We ran DFT (PBEsol) on L12 CoNi$_{3}$ (Pm-3m, no. 221) and found that its atomic volume is 10.4 Å^3/atom.

When KAgCu2Br4 (I222) is calculated with DFT (PBEsol), the electron effective mass m* is 0.46 m0.